Calculated properties

an optimally tuned hybrid with spin-orbit coupling run on monoclinic C4CuN3 (Cc) finished: calculated band gap E_g = 5.48 eV
r2SCAN, of the electrons alone run on monoclinic Cl4Nb (C2/m) finished: Δn = 0.526, RI = 2.075